Relaxed structures from a DFT study of interstitial H near the interface of pseudomorphic Al0.5Ga0.5N on GaN(0001)

They can include metastable forms and reference structures, such as a clean host or a free molecule. Learned potentials proposed many of the starting structures, and made any amorphous part.

A periodic cell (Al40Ga120HN160, charge -1), relaxed in r2SCAN:
321
Lattice="12.7344 0 0 0 11.0283 0 0 0 25.6158" pbc="T T T"
N 3.182 1.829 0.681
N 6.363 1.831 0.727
N 9.548 1.847 0.68
N 12.732 1.849 0.726
N 1.591 4.601 0.685
N 4.775 4.575 0.701
N 7.95 4.601 0.685
N 11.141 4.603 0.729
N 0 7.353 0.685
N 3.184 7.355 0.705
N 6.362 7.352 0.659
N 9.544 7.354 0.731
N 1.574 10.122 0.7
N 4.771 10.108 0.658
N 7.975 10.122 0.699
N 11.138 10.114 0.677
Ga 11.134 0.922 1.341
Ga 3.178 3.666 1.342
Ga 9.54 3.683 1.346
Ga 4.778 6.42 1.324
Ga 3.174 9.202 1.323
Ga 6.372 9.196 1.311
Ga 12.726 9.191 1.339
Ga 1.592 0.924 1.352
Ga 4.767 0.897 1.363
Ga 7.964 0.924 1.351
Ga 0.005 3.69 1.358
Ga 6.368 3.673 1.355
Ga 1.6 6.441 1.364
Ga 7.934 6.441 1.365
Ga 11.145 6.445 1.36
Ga 9.553 9.198 1.352
N 4.774 6.346 3.236
N 3.109 9.234 3.235
N 6.436 9.232 3.225
N 1.576 0.933 3.303
N 4.77 0.873 3.317
N 7.972 0.934 3.303
N 11.138 0.929 3.3
N 3.172 3.65 3.298
N 0 3.694 3.31
N 6.373 3.652 3.306
N 9.544 3.692 3.302
N 11.141 6.446 3.311
N 1.621 6.453 3.317
N 7.919 6.454 3.318
N 9.564 9.195 3.303
N 12.715 9.193 3.296
Ga 3.19 1.813 3.938
Ga 6.354 1.812 3.934
Ga 9.549 1.855 3.937
Ga 12.73 1.853 3.933
Ga 1.605 4.615 3.937
Ga 4.771 4.567 3.919
Ga 7.941 4.615 3.937
Ga 11.138 4.608 3.936
Ga 0.018 7.355 3.937
Ga 9.526 7.354 3.933
Ga 1.57 10.12 3.92
Ga 7.973 10.12 3.918
Ga 11.14 10.114 3.937
Ga 3.287 7.413 3.967
Ga 6.256 7.416 3.971
Ga 4.774 9.985 3.97
H 4.774 8.272 4.603
N 3.176 1.849 5.9
N 6.368 1.848 5.899
N 9.549 1.837 5.897
N 12.729 1.837 5.895
N 1.581 4.592 5.899
N 4.772 4.6 5.889
N 7.964 4.592 5.899
N 11.139 4.596 5.898
N 9.554 7.354 5.897
N 12.725 7.354 5.899
N 1.59 10.11 5.889
N 7.953 10.11 5.888
N 11.14 10.111 5.897
N 3.139 7.33 5.951
N 6.406 7.33 5.954
N 4.772 10.16 5.953
Ga 1.592 0.918 6.522
Ga 4.772 0.945 6.542
Ga 7.951 0.918 6.522
Ga 11.139 0.918 6.523
Ga 3.179 3.686 6.521
Ga 6.365 3.685 6.521
Ga 9.549 3.674 6.525
Ga 12.73 3.674 6.524
Ga 1.57 6.425 6.542
Ga 4.772 6.446 6.526
Ga 7.976 6.425 6.542
Ga 11.139 6.437 6.524
Ga 0.001 9.191 6.522
Ga 3.19 9.187 6.526
Ga 6.354 9.186 6.527
Ga 9.543 9.191 6.522
N 1.587 0.921 8.489
N 4.772 0.935 8.506
N 7.955 0.921 8.489
N 11.139 0.919 8.485
N 3.178 3.681 8.487
N 6.365 3.681 8.489
N 9.549 3.675 8.487
N 12.729 3.675 8.49
N 1.577 6.429 8.506
N 4.771 6.433 8.498
N 7.967 6.429 8.506
N 11.139 6.434 8.49
N 3.177 9.193 8.498
N 6.366 9.194 8.496
N 9.547 9.191 8.488
N 12.731 9.192 8.486
Ga 3.178 1.846 9.118
Ga 6.365 1.844 9.121
Ga 9.549 1.838 9.113
Ga 12.729 1.837 9.116
Ga 1.587 4.595 9.12
Ga 4.771 4.597 9.117
Ga 7.959 4.594 9.12
Ga 11.138 4.596 9.116
Ga 3.176 7.352 9.113
Ga 6.368 7.353 9.11
Ga 9.55 7.354 9.123
Ga 12.728 7.355 9.12
Ga 1.588 10.11 9.117
Ga 4.773 10.116 9.11
Ga 7.954 10.11 9.117
Ga 11.14 10.11 9.112
N 3.179 1.842 11.079
N 6.364 1.84 11.085
N 9.55 1.84 11.074
N 12.727 1.838 11.08
N 1.589 4.596 11.08
N 4.769 4.594 11.083
N 7.958 4.596 11.08
N 11.136 4.596 11.081
N 3.176 7.352 11.081
N 6.367 7.354 11.075
N 9.547 7.354 11.086
N 12.73 7.357 11.08
N 1.584 10.111 11.082
N 4.774 10.113 11.075
N 7.954 10.111 11.082
N 11.141 10.112 11.073
Ga 1.588 0.922 11.703
Ga 4.769 0.92 11.711
Ga 7.957 0.922 11.703
Ga 11.137 0.919 11.712
Ga 3.178 3.677 11.716
Ga 6.364 3.679 11.705
Ga 9.546 3.675 11.714
Ga 12.731 3.678 11.704
Ga 1.586 6.434 11.712
Ga 4.773 6.436 11.7
Ga 7.953 6.434 11.712
Ga 11.14 6.435 11.706
Ga 3.181 9.193 11.699
Ga 6.361 9.191 11.71
Ga 9.549 9.194 11.704
Ga 12.728 9.192 11.714
N 1.619 0.94 13.66
N 4.74 0.903 13.682
N 7.988 0.94 13.66
N 11.108 0.903 13.682
N 0.027 3.696 13.66
N 3.149 3.66 13.685
N 6.395 3.697 13.661
N 9.517 3.659 13.684
N 1.556 6.417 13.683
N 7.925 6.417 13.683
N 4.803 6.454 13.658
N 11.171 6.453 13.661
N 3.211 9.211 13.658
N 6.333 9.174 13.682
N 9.579 9.211 13.66
N 12.699 9.175 13.684
Al 3.18 1.84 14.26
Ga 6.365 1.841 14.272
Al 9.548 1.84 14.261
Ga 12.732 1.841 14.273
Al 1.588 4.597 14.261
Ga 4.773 4.599 14.272
Al 7.956 4.597 14.261
Ga 11.14 4.597 14.274
Ga 3.181 7.355 14.271
Al 6.364 7.354 14.259
Ga 9.548 7.355 14.272
Al 12.731 7.354 14.261
Ga 1.59 10.112 14.272
Al 4.772 10.111 14.258
Ga 7.956 10.112 14.272
Al 11.139 10.112 14.261
N 3.147 1.821 16.156
N 9.515 1.821 16.157
N 0.026 1.858 16.232
N 6.394 1.857 16.232
N 1.555 4.578 16.157
N 4.802 4.615 16.232
N 7.923 4.578 16.156
N 11.169 4.614 16.233
N 6.331 7.335 16.155
N 12.698 7.335 16.157
N 3.21 7.372 16.231
N 9.577 7.372 16.232
N 1.618 10.129 16.232
N 4.739 10.092 16.155
N 7.985 10.129 16.232
N 11.106 10.093 16.157
Al 1.592 0.924 16.796
Ga 4.764 0.916 16.799
Al 7.96 0.924 16.796
Ga 11.131 0.917 16.801
Al 0.001 3.681 16.797
Ga 3.172 3.674 16.8
Al 6.368 3.681 16.795
Ga 9.54 3.674 16.801
Ga 1.58 6.431 16.8
Al 4.776 6.438 16.795
Ga 7.948 6.431 16.8
Al 11.143 6.438 16.796
Al 3.184 9.195 16.795
Ga 6.356 9.188 16.799
Al 9.552 9.195 16.796
Ga 12.723 9.188 16.8
N 1.623 0.942 18.688
N 7.992 0.942 18.688
N 0.031 3.699 18.689
N 6.399 3.699 18.687
N 4.807 6.455 18.688
N 11.174 6.455 18.688
N 3.215 9.213 18.687
N 9.583 9.213 18.688
N 4.74 0.903 18.756
N 11.107 0.903 18.759
N 3.148 3.66 18.757
N 9.516 3.66 18.759
N 1.556 6.417 18.758
N 7.924 6.417 18.758
N 6.332 9.174 18.757
N 12.698 9.174 18.758
Ga 0.004 1.846 19.332
Al 3.175 1.838 19.328
Ga 6.372 1.845 19.329
Al 9.543 1.838 19.33
Al 1.583 4.595 19.329
Ga 4.78 4.601 19.33
Al 7.952 4.595 19.329
Ga 11.147 4.602 19.334
Ga 3.188 7.359 19.329
Al 6.36 7.351 19.328
Ga 9.556 7.358 19.331
Al 12.726 7.351 19.329
Ga 1.596 10.116 19.33
Al 4.767 10.109 19.327
Ga 7.964 10.116 19.33
Al 11.135 10.109 19.329
N 3.144 1.819 21.215
N 9.513 1.822 21.219
N 1.552 4.576 21.218
N 7.921 4.576 21.218
N 6.329 7.333 21.216
N 12.694 7.333 21.218
N 4.736 10.091 21.215
N 11.104 10.092 21.218
N 0.027 1.86 21.29
N 6.396 1.858 21.285
N 4.804 4.613 21.288
N 11.171 4.617 21.292
N 3.211 7.372 21.286
N 9.58 7.372 21.288
N 1.618 10.131 21.287
N 7.989 10.131 21.287
Al 1.593 0.926 21.862
Ga 4.763 0.917 21.86
Al 7.961 0.926 21.862
Ga 11.13 0.917 21.865
Al 0.001 3.683 21.867
Ga 3.169 3.671 21.863
Al 6.371 3.68 21.863
Ga 9.538 3.675 21.867
Ga 1.578 6.429 21.863
Al 4.777 6.437 21.86
Ga 7.948 6.429 21.863
Al 11.144 6.439 21.868
Al 3.184 9.195 21.859
Ga 6.355 9.187 21.859
Al 9.554 9.194 21.862
Ga 12.72 9.186 21.862
N 4.809 6.452 23.747
N 3.214 9.214 23.746
N 1.624 0.947 23.75
N 4.738 0.903 23.811
N 7.993 0.948 23.75
N 11.105 0.903 23.819
N 0.033 3.702 23.759
N 3.142 3.655 23.815
N 6.405 3.696 23.752
N 9.514 3.662 23.822
N 1.552 6.414 23.814
N 7.924 6.414 23.814
N 11.175 6.458 23.759
N 6.332 9.174 23.809
N 9.588 9.21 23.75
N 12.693 9.17 23.814
Ga 0.003 1.846 24.395
Al 3.179 1.836 24.403
Ga 6.368 1.84 24.397
Al 9.544 1.842 24.402
Al 1.587 4.598 24.405
Ga 4.778 4.592 24.382
Al 7.951 4.598 24.406
Ga 11.145 4.603 24.398
Ga 3.185 7.356 24.384
Al 6.362 7.351 24.391
Ga 9.55 7.357 24.399
Al 12.73 7.352 24.405
Ga 1.589 10.118 24.38
Al 4.769 10.111 24.39
Ga 7.967 10.118 24.38
Al 11.136 10.11 24.4

A periodic cell (Al40Ga120HN160, charge -1), relaxed in r2SCAN:
321
Lattice="12.7344 0 0 0 11.0283 0 0 0 25.6158" pbc="T T T"
N 3.181 1.832 0.66
N 6.384 1.846 0.7
N 9.548 1.838 0.679
N 12.718 1.846 0.701
N 1.591 4.582 0.682
N 4.773 4.584 0.729
N 7.957 4.599 0.682
N 11.141 4.601 0.728
N 3.184 7.328 0.703
N 0.001 7.353 0.686
N 6.36 7.353 0.686
N 9.551 7.356 0.731
N 1.594 10.107 0.706
N 4.772 10.105 0.661
N 7.954 10.107 0.732
N 11.144 10.105 0.686
Ga 1.583 0.927 1.325
Ga 4.782 0.92 1.312
Ga 11.136 0.916 1.341
Ga 9.544 3.675 1.343
Ga 1.588 6.419 1.344
Ga 7.949 6.436 1.347
Ga 3.188 9.173 1.326
Ga 7.963 0.922 1.353
Ga 3.177 3.649 1.366
Ga 0.002 3.676 1.353
Ga 6.373 3.676 1.353
Ga 4.777 6.425 1.357
Ga 11.149 6.442 1.359
Ga 0.01 9.193 1.366
Ga 6.344 9.193 1.366
Ga 9.555 9.197 1.361
N 1.518 0.958 3.236
N 4.846 0.956 3.227
N 3.184 9.1 3.238
N 7.974 0.919 3.304
N 11.124 0.917 3.297
N 3.18 3.624 3.319
N 6.382 3.686 3.305
N 9.547 3.681 3.301
N 12.72 3.686 3.305
N 1.582 6.402 3.3
N 4.782 6.404 3.308
N 7.954 6.444 3.304
N 11.144 6.447 3.311
N 0.031 9.206 3.318
N 6.329 9.206 3.319
N 9.551 9.198 3.313
Ga 6.382 1.844 3.92
Ga 9.55 1.839 3.939
Ga 12.714 1.844 3.92
Ga 1.601 4.565 3.939
Ga 4.763 4.564 3.936
Ga 7.958 4.607 3.938
Ga 11.14 4.606 3.935
Ga 3.181 7.321 3.921
Ga 0.015 7.367 3.938
Ga 6.351 7.367 3.939
Ga 9.548 7.361 3.937
Ga 7.936 10.107 3.935
Ga 11.162 10.107 3.938
Ga 3.183 1.706 3.973
Ga 1.696 10.166 3.968
Ga 4.668 10.167 3.971
H 3.183 11.024 4.605
N 0 1.835 5.89
N 6.363 1.835 5.89
N 9.549 1.835 5.899
N 1.586 4.602 5.902
N 4.777 4.601 5.9
N 7.959 4.59 5.899
N 11.139 4.59 5.897
N 6.374 7.345 5.901
N 9.549 7.349 5.899
N 12.725 7.345 5.901
N 3.182 7.353 5.891
N 7.964 10.107 5.898
N 11.134 10.107 5.9
N 3.182 1.885 5.956
N 1.548 10.084 5.953
N 4.815 10.084 5.954
Ga 1.599 0.912 6.529
Ga 4.763 0.912 6.529
Ga 7.952 0.915 6.523
Ga 11.145 0.916 6.524
Ga 0.001 3.671 6.524
Ga 3.182 3.698 6.544
Ga 6.361 3.671 6.524
Ga 9.549 3.671 6.525
Ga 1.589 6.439 6.523
Ga 4.775 6.438 6.523
Ga 7.958 6.427 6.526
Ga 11.139 6.427 6.526
Ga 3.181 9.199 6.528
Ga 6.385 9.178 6.543
Ga 9.549 9.19 6.525
Ga 12.713 9.178 6.543
N 1.587 0.918 8.5
N 4.776 0.918 8.498
N 7.956 0.916 8.49
N 11.14 0.916 8.488
N 3.181 3.688 8.508
N 6.365 3.674 8.49
N 9.549 3.672 8.487
N 12.732 3.674 8.49
N 1.588 6.434 8.489
N 4.775 6.434 8.491
N 7.959 6.428 8.489
N 11.138 6.428 8.491
N 3.181 9.186 8.499
N 6.377 9.182 8.507
N 9.548 9.187 8.492
N 12.72 9.182 8.507
Ga 3.182 1.841 9.112
Ga 6.363 1.835 9.119
Ga 9.55 1.835 9.113
Ga 12.731 1.835 9.119
Ga 1.588 4.598 9.12
Ga 4.775 4.597 9.123
Ga 7.958 4.591 9.115
Ga 11.139 4.59 9.117
Ga 6.369 7.347 9.121
Ga 9.547 7.349 9.118
Ga 12.731 7.347 9.121
Ga 3.18 7.35 9.119
Ga 1.585 10.104 9.114
Ga 4.778 10.105 9.112
Ga 7.959 10.107 9.124
Ga 11.138 10.108 9.122
N 3.183 1.838 11.077
N 6.364 1.835 11.084
N 9.55 1.837 11.075
N 12.728 1.835 11.084
N 1.589 4.595 11.081
N 4.773 4.592 11.086
N 7.96 4.593 11.076
N 11.137 4.59 11.081
N -0.001 7.348 11.081
N 3.179 7.346 11.084
N 6.368 7.348 11.082
N 9.546 7.348 11.082
N 1.586 10.104 11.083
N 4.776 10.107 11.077
N 7.957 10.106 11.087
N 11.14 10.109 11.081
Ga 1.591 0.917 11.701
Ga 4.771 0.915 11.711
Ga 7.959 0.918 11.705
Ga 11.138 0.916 11.716
Ga 3.179 3.672 11.713
Ga 6.367 3.674 11.705
Ga 9.546 3.671 11.714
Ga 12.732 3.674 11.705
Ga 1.587 6.43 11.717
Ga 4.774 6.431 11.707
Ga 7.955 6.428 11.716
Ga 11.141 6.43 11.705
Ga 3.183 9.189 11.701
Ga 6.363 9.186 11.713
Ga 9.55 9.188 11.707
Ga 12.73 9.186 11.713
N 1.621 0.935 13.659
N 4.742 0.898 13.683
N 7.989 0.935 13.662
N 11.109 0.899 13.685
N 0.029 3.692 13.661
N 3.15 3.656 13.684
N 6.397 3.692 13.661
N 9.517 3.655 13.684
N 1.558 6.413 13.687
N 4.805 6.449 13.663
N 7.926 6.412 13.685
N 11.171 6.448 13.661
N 3.213 9.206 13.66
N 6.334 9.169 13.684
N 9.58 9.205 13.663
N 12.7 9.169 13.684
Ga -0.001 1.836 14.273
Al 3.182 1.835 14.26
Ga 6.366 1.836 14.274
Al 9.549 1.836 14.263
Al 1.59 4.593 14.262
Ga 4.774 4.593 14.274
Al 7.958 4.592 14.263
Ga 11.141 4.593 14.275
Al 6.366 7.35 14.262
Ga 9.55 7.35 14.275
Al 12.732 7.35 14.262
Ga 3.183 7.351 14.274
Ga 1.591 10.107 14.272
Al 4.774 10.107 14.261
Ga 7.958 10.107 14.274
Al 11.141 10.107 14.262
N 3.149 1.816 16.157
N 9.516 1.817 16.159
N 0.028 1.853 16.233
N 6.395 1.853 16.233
N 1.557 4.573 16.158
N 4.803 4.609 16.233
N 7.925 4.573 16.158
N 11.17 4.61 16.234
N 6.333 7.33 16.158
N 12.699 7.33 16.158
N 3.211 7.367 16.234
N 9.579 7.367 16.234
N 1.619 10.124 16.233
N 4.741 10.087 16.157
N 7.987 10.124 16.234
N 11.107 10.088 16.158
Al 1.594 0.919 16.796
Ga 4.766 0.912 16.801
Al 7.961 0.919 16.797
Ga 11.133 0.912 16.802
Al 0.002 3.676 16.797
Ga 3.174 3.669 16.8
Al 6.37 3.676 16.797
Ga 9.541 3.669 16.803
Ga 1.582 6.426 16.801
Al 4.778 6.433 16.797
Ga 7.949 6.426 16.803
Al 11.145 6.433 16.798
Al 3.186 9.19 16.797
Ga 6.357 9.183 16.801
Al 9.553 9.19 16.797
Ga 12.724 9.183 16.801
N 1.625 0.937 18.689
N 7.993 0.937 18.69
N 0.032 3.694 18.689
N 6.401 3.694 18.689
N 4.809 6.451 18.689
N 11.175 6.451 18.691
N 3.217 9.208 18.689
N 9.584 9.207 18.69
N 4.742 0.898 18.759
N 11.108 0.897 18.76
N 3.15 3.655 18.758
N 9.517 3.655 18.76
N 1.557 6.412 18.759
N 7.926 6.412 18.76
N 6.334 9.169 18.759
N 12.7 9.169 18.759
Ga 0.005 1.84 19.332
Al 3.177 1.833 19.329
Ga 6.374 1.84 19.332
Al 9.544 1.833 19.331
Al 1.585 4.59 19.329
Ga 4.781 4.597 19.331
Al 7.953 4.59 19.332
Ga 11.148 4.598 19.334
Al 6.361 7.347 19.331
Al 12.728 7.347 19.331
Ga 3.189 7.353 19.332
Ga 9.557 7.354 19.335
Ga 1.597 10.111 19.331
Al 4.769 10.103 19.329
Ga 7.965 10.111 19.332
Al 11.136 10.103 19.331
N 3.146 1.815 21.216
N 9.514 1.816 21.219
N 1.554 4.572 21.217
N 7.923 4.574 21.221
N 6.331 7.328 21.219
N 12.696 7.328 21.219
N 4.739 10.085 21.217
N 11.104 10.085 21.219
N 0.028 1.854 21.289
N 6.399 1.855 21.289
N 4.806 4.61 21.287
N 11.171 4.612 21.291
N 3.213 7.365 21.289
N 9.58 7.369 21.293
N 1.621 10.124 21.288
N 7.99 10.124 21.289
Al 1.594 0.919 21.86
Ga 4.765 0.911 21.86
Al 7.964 0.918 21.864
Ga 11.13 0.91 21.863
Al 0.003 3.678 21.863
Ga 3.173 3.669 21.862
Al 6.37 3.678 21.863
Ga 9.54 3.669 21.866
Ga 1.579 6.423 21.864
Al 4.78 6.431 21.864
Ga 7.948 6.427 21.869
Al 11.146 6.435 21.869
Al 3.187 9.189 21.861
Ga 6.358 9.181 21.864
Al 9.554 9.191 21.869
Ga 12.722 9.181 21.864
N 1.624 0.939 23.748
N 3.218 9.205 23.748
N 4.742 0.897 23.81
N 7.998 0.934 23.752
N 11.103 0.894 23.815
N 0.033 3.699 23.752
N 3.148 3.655 23.812
N 6.403 3.7 23.752
N 9.515 3.655 23.821
N 1.552 6.407 23.816
N 4.815 6.448 23.753
N 7.923 6.414 23.823
N 11.177 6.454 23.76
N 6.333 9.166 23.815
N 9.585 9.21 23.761
N 12.696 9.166 23.816
Al 3.179 1.835 24.391
Ga 6.377 1.842 24.381
Al 9.546 1.834 24.401
Ga 12.733 1.842 24.381
Al 1.589 4.588 24.404
Ga 4.777 4.593 24.398
Al 7.954 4.594 24.403
Ga 11.147 4.598 24.397
Ga 3.188 7.344 24.384
Al 6.361 7.35 24.407
Al 12.731 7.35 24.407
Ga 9.555 7.355 24.4
Ga 1.595 10.109 24.386
Al 4.772 10.104 24.392
Ga 7.96 10.109 24.401
Al 11.14 10.104 24.407

A periodic cell (Al40Ga120HN160, charge -1), relaxed in r2SCAN:
321
Lattice="12.7344 0 0 0 11.0283 0 0 0 25.6158" pbc="T T T"
N 0 1.831 0.704
N 3.198 1.843 0.655
N 6.367 1.839 0.724
N 9.529 1.843 0.655
N 1.586 4.58 0.682
N 4.777 4.6 0.727
N 7.954 4.598 0.681
N 11.145 4.582 0.728
N 12.73 7.323 0.657
N 3.179 7.354 0.732
N 6.364 7.353 0.684
N 9.555 7.354 0.732
N 1.59 10.106 0.705
N 4.767 10.104 0.686
N 7.964 10.105 0.732
N 11.139 10.103 0.66
Ga 1.609 0.925 1.323
Ga 4.768 0.914 1.341
Ga 11.122 0.918 1.311
Ga 3.178 3.669 1.341
Ga 9.541 3.668 1.34
Ga 1.582 6.417 1.343
Ga 7.954 6.434 1.346
Ga 6.36 9.189 1.349
Ga 12.727 9.164 1.312
Ga 7.963 0.921 1.353
Ga 0.004 3.654 1.376
Ga 6.371 3.68 1.354
Ga 4.776 6.441 1.359
Ga 11.149 6.423 1.356
Ga 3.17 9.198 1.377
Ga 9.572 9.198 1.378
N 1.665 0.957 3.235
N 11.065 0.955 3.226
N 12.73 9.095 3.228
N 4.787 0.916 3.297
N 7.944 0.918 3.304
N 0 3.626 3.325
N 3.194 3.683 3.297
N 6.367 3.682 3.308
N 9.532 3.683 3.297
N 1.595 6.401 3.3
N 4.773 6.445 3.31
N 7.957 6.443 3.303
N 11.135 6.403 3.307
N 3.148 9.207 3.325
N 6.363 9.195 3.305
N 9.586 9.207 3.326
Ga 3.201 1.844 3.923
Ga 6.364 1.837 3.935
Ga 9.532 1.843 3.923
Ga 1.582 4.564 3.939
Ga 4.773 4.605 3.934
Ga 7.958 4.606 3.938
Ga 11.149 4.563 3.935
Ga -0.001 7.32 3.923
Ga 3.166 7.365 3.934
Ga 6.366 7.361 3.94
Ga 9.563 7.365 3.935
Ga 4.754 10.106 3.938
Ga 7.976 10.105 3.934
Ga 12.731 1.707 3.966
Ga 1.482 10.164 3.966
Ga 11.249 10.166 3.97
H 12.73 11.021 4.599
N 3.18 1.833 5.891
N 6.365 1.833 5.897
N 9.551 1.833 5.891
N 1.594 4.6 5.901
N 4.774 4.588 5.896
N 7.955 4.589 5.898
N 11.136 4.599 5.899
N 3.189 7.343 5.898
N 6.365 7.348 5.9
N 9.54 7.343 5.898
N 12.732 7.352 5.892
N 4.78 10.105 5.9
N 7.949 10.105 5.898
N 12.732 1.882 5.952
N 1.631 10.082 5.952
N 11.099 10.081 5.954
Ga 1.579 0.909 6.527
Ga 4.769 0.914 6.523
Ga 7.961 0.914 6.523
Ga 11.15 0.909 6.527
Ga 3.178 3.67 6.523
Ga 6.364 3.669 6.524
Ga 9.553 3.669 6.523
Ga 12.732 3.695 6.543
Ga 1.591 6.437 6.522
Ga 4.773 6.425 6.525
Ga 7.956 6.425 6.525
Ga 11.139 6.437 6.522
Ga 3.2 9.176 6.542
Ga 6.365 9.189 6.525
Ga 9.528 9.176 6.543
Ga 12.732 9.198 6.527
N 1.591 0.916 8.499
N 4.773 0.914 8.487
N 7.956 0.914 8.489
N 11.138 0.917 8.496
N 3.181 3.672 8.487
N 6.364 3.67 8.488
N 9.548 3.672 8.487
N 12.731 3.686 8.509
N 1.591 6.432 8.488
N 4.774 6.426 8.49
N 7.955 6.426 8.488
N 11.138 6.432 8.49
N 3.192 9.18 8.509
N 6.365 9.186 8.489
N 9.536 9.18 8.509
N 12.732 9.184 8.496
Ga 3.182 1.834 9.115
Ga 6.364 1.832 9.115
Ga 9.55 1.834 9.115
Ga 12.731 1.838 9.113
Ga 1.593 4.597 9.119
Ga 4.772 4.588 9.116
Ga 7.957 4.589 9.114
Ga 11.136 4.595 9.122
Ga 3.182 7.345 9.123
Ga 6.366 7.348 9.115
Ga 9.544 7.344 9.123
Ga 12.733 7.35 9.116
Ga 1.591 10.103 9.114
Ga 4.777 10.106 9.121
Ga 7.952 10.105 9.123
Ga 11.138 10.104 9.111
N 3.185 1.836 11.077
N 6.362 1.833 11.08
N 9.549 1.836 11.077
N 12.729 1.833 11.082
N 1.594 4.594 11.08
N 4.771 4.589 11.081
N 7.958 4.591 11.075
N 11.135 4.591 11.085
N 0 7.347 11.078
N 3.18 7.344 11.086
N 6.367 7.349 11.076
N 9.545 7.344 11.086
N 1.588 10.103 11.082
N 4.777 10.108 11.081
N 7.952 10.105 11.086
N 11.141 10.106 11.076
Ga 1.59 0.915 11.7
Ga 4.771 0.915 11.715
Ga 7.957 0.917 11.705
Ga 11.138 0.913 11.711
Ga 3.18 3.671 11.715
Ga 6.366 3.672 11.702
Ga 9.545 3.671 11.715
Ga 12.733 3.673 11.701
Ga 1.587 6.428 11.717
Ga 4.775 6.429 11.704
Ga 7.953 6.427 11.715
Ga 11.141 6.43 11.706
Ga 3.182 9.187 11.702
Ga 6.362 9.184 11.717
Ga 9.549 9.187 11.702
Ga 12.73 9.185 11.711
N 1.622 0.934 13.659
N 4.742 0.897 13.685
N 7.988 0.934 13.661
N 11.109 0.897 13.682
N 0.029 3.691 13.659
N 3.151 3.654 13.684
N 6.396 3.69 13.659
N 9.517 3.654 13.684
N 1.558 6.412 13.686
N 4.805 6.447 13.661
N 7.925 6.41 13.684
N 11.172 6.448 13.662
N 3.213 9.204 13.66
N 6.334 9.167 13.686
N 9.579 9.204 13.66
N 12.701 9.168 13.683
Ga -0.001 1.835 14.271
Al 3.181 1.834 14.261
Ga 6.366 1.835 14.274
Al 9.549 1.834 14.261
Al 1.59 4.591 14.261
Ga 4.775 4.592 14.274
Al 7.957 4.591 14.262
Ga 11.142 4.592 14.273
Ga 3.183 7.349 14.273
Al 6.365 7.348 14.263
Ga 9.549 7.349 14.273
Al 12.732 7.349 14.262
Ga 1.591 10.106 14.271
Al 4.773 10.105 14.261
Ga 7.958 10.106 14.273
Al 11.141 10.105 14.26
N 3.149 1.815 16.157
N 9.515 1.815 16.157
N 0.028 1.851 16.231
N 6.395 1.852 16.233
N 1.557 4.572 16.157
N 4.803 4.609 16.233
N 7.923 4.572 16.158
N 11.17 4.608 16.232
N 6.332 7.329 16.158
N 12.699 7.329 16.157
N 3.212 7.365 16.233
N 9.578 7.365 16.233
N 1.619 10.122 16.232
N 4.74 10.086 16.157
N 7.986 10.123 16.233
N 11.107 10.086 16.156
Al 1.594 0.918 16.796
Ga 4.765 0.91 16.801
Al 7.961 0.918 16.797
Ga 11.133 0.91 16.8
Al 0.002 3.675 16.795
Ga 3.174 3.668 16.801
Al 6.369 3.675 16.798
Ga 9.54 3.668 16.801
Ga 1.582 6.425 16.8
Al 4.778 6.432 16.797
Ga 7.949 6.425 16.802
Al 11.145 6.432 16.796
Al 3.186 9.189 16.796
Ga 6.357 9.181 16.802
Al 9.553 9.189 16.796
Ga 12.724 9.182 16.8
N 1.625 0.936 18.688
N 7.992 0.935 18.689
N 0.033 3.693 18.687
N 6.4 3.693 18.69
N 4.809 6.45 18.69
N 11.175 6.45 18.688
N 3.217 9.207 18.688
N 9.583 9.207 18.688
N 4.742 0.896 18.759
N 11.108 0.897 18.758
N 3.15 3.654 18.759
N 9.516 3.654 18.759
N 1.558 6.411 18.758
N 7.924 6.411 18.76
N 6.333 9.167 18.759
N 12.7 9.167 18.759
Ga 0.006 1.839 19.329
Al 3.178 1.832 19.329
Ga 6.373 1.839 19.332
Al 9.543 1.832 19.33
Al 1.585 4.589 19.328
Ga 4.782 4.597 19.333
Al 7.952 4.589 19.331
Ga 11.148 4.596 19.33
Al 6.361 7.346 19.333
Al 12.728 7.345 19.33
Ga 3.19 7.353 19.332
Ga 9.556 7.353 19.331
Ga 1.598 10.11 19.33
Al 4.769 10.102 19.33
Ga 7.964 10.109 19.331
Al 11.136 10.102 19.329
N 3.148 1.814 21.218
N 9.511 1.815 21.218
N 1.555 4.57 21.216
N 7.92 4.573 21.22
N 6.33 7.329 21.223
N 12.697 7.325 21.218
N 4.739 10.084 21.218
N 11.104 10.084 21.217
N 0.03 1.853 21.286
N 6.397 1.854 21.289
N 4.806 4.612 21.291
N 11.172 4.609 21.286
N 3.214 7.366 21.289
N 9.579 7.366 21.288
N 1.622 10.123 21.287
N 7.987 10.123 21.288
Al 1.595 0.918 21.86
Ga 4.766 0.908 21.863
Al 7.96 0.917 21.863
Ga 11.131 0.91 21.859
Al 0.003 3.676 21.861
Ga 3.173 3.669 21.862
Al 6.37 3.676 21.866
Ga 9.54 3.669 21.862
Ga 1.583 6.422 21.863
Al 4.778 6.434 21.869
Ga 7.948 6.426 21.868
Al 11.143 6.43 21.863
Al 3.188 9.188 21.864
Ga 6.356 9.182 21.869
Al 9.552 9.188 21.863
Ga 12.723 9.18 21.86
N 1.629 0.937 23.747
N 0.034 3.695 23.749
N 4.743 0.893 23.814
N 7.989 0.933 23.751
N 11.103 0.896 23.809
N 3.149 3.656 23.814
N 6.402 3.695 23.757
N 9.513 3.657 23.814
N 1.56 6.406 23.815
N 7.923 6.413 23.823
N 11.172 6.446 23.752
N 4.81 6.453 23.76
N 3.221 9.206 23.752
N 6.331 9.168 23.823
N 9.582 9.206 23.752
N 12.698 9.162 23.81
Ga 0.004 1.838 24.384
Al 3.185 1.836 24.388
Ga 6.371 1.838 24.394
Al 9.54 1.836 24.388
Al 1.585 4.586 24.404
Ga 4.779 4.597 24.396
Al 7.954 4.593 24.403
Ga 11.148 4.591 24.398
Al 6.362 7.349 24.406
Al 12.729 7.338 24.39
Ga 3.185 7.354 24.4
Ga 9.556 7.354 24.401
Ga 1.597 10.107 24.385
Al 4.769 10.103 24.406
Ga 7.965 10.108 24.401
Al 11.137 10.102 24.391
